According to LDA, AgCoFeV (space group Pmmm) (remark: doubtful) has a calculated electronic band gap of 0.0 eV.

At the rev-vdW-DF2 level, GaHgCl4 (space group P-1) (at p = 2 GPa) shows a calculated electronic band gap of 2.6 eV.

According to HSE06@PBE, HfZnSe3 (space group R-3) (at p = 6 GPa) has a calculated electronic band gap of 1.3 eV.

At the r2SCAN level, Al3Pt5 (space group Cmmm) shows a calculated electronic band gap of 0.0 eV.

According to rSCAN, GaAl6ScN8 (space group P3m1) (uniaxial strain ε = +3.6% along [0001]) has a calculated electronic band gap of 2.7 eV.

According to PBEsol, GaScY6N8 (space group P2/m) has a calculated electronic band gap of 0.2 eV.

According to PBEsol, Zn2CaCs2S4 (space group C2/m) (uniaxial strain ε = +1% along [010]) has a calculated electronic band gap of 2.5 eV.

At the TPSS level, InNi6Sb (space group P4/mmm) shows a calculated electronic band gap of 0.0 eV.

According to HSE06, MoTiTa2Si4 (space group Pmm2) (uniaxial strain ε = +0.5% along [010]) has a calculated electronic band gap of 0.0 eV.

As measured, Ga0.5In0.5As (alloy) has a band gap of 0.8 eV (polycrystal, 100 K, direct, n = 5e16 to 2.5e18 cm-3, photoconductivity). According to r²SCAN-L, GaInAs2 (space group R-3m) (under biaxial strain of +1.5% in the (11-20) plane, other dimensions fixed) has a calculated electronic band gap of 0.0 eV.

At the LDA level, GaPd5Zr (space group P4/mmm) (uniaxial strain ε = +1% along [001]) shows a calculated electronic band gap of 0.0 eV.

According to HSE03, Pd6ZnHf (space group P4/mmm) has a calculated electronic band gap of 0.0 eV.

According to HSE06, Au2FeMn5N2 (space group I4/mmm) has a calculated electronic band gap of 0.0 eV.

According to PBEsol, Co5W4Nb (space group P4/mmm) has a calculated electronic band gap of 0.0 eV.

According to LDA, SnCaO2 (space group Pmmn) has a calculated electronic band gap of 0.7 eV.

At the HSE06@PBE level, H6InGaN2F6 (space group Cm) (-1% (001) biaxial strain) shows a calculated electronic band gap of 6.8 eV.